Simulation summary

Formula	Case	Method	Remark	Reaction energy (each species adsorbed separately) [eV]
reaction Mo(PhEt)* → Mo* + PhEt* on Mo(321)	PhEt: ethylbenzene	RPBE//rev-vdW-DF2	this method puts whole depositions too far uphill	-0.03